crystal	symmetry	functional	calculated energy band gap [eV]
monoclinic MgHg2Te3	#9	DFT-HSE06	1.1